DFT results

Crystal, Space group, Case, Functional, Result
MgAlGaSe₂Te₂, "C2, No. 5", -, DFT (LDA), average volume per atom 27.6 Å³ per atom
W₅MoIr₅Cu, "Pm, No. 6", "vanadium incorporated on the W sublattice (site 5 of 5), 1 in 10", DFT-PBEsol, energy of substitution -0.36 eV
Pt4Ag, C2/m, "(110) surface, 7.8 Å film", DFT-r2SCAN, electron work function 5.23 eV
Nb₂Se, "P4/nmm, No. 129", "ultrathin sheet, 2 layers", r2SCAN+D3(BJ), average nearest-neighbour interatomic distance 2.715 angstrom; distance between the outermost atomic planes 17.06 angstrom; mean layer spacing 9.874 angstrom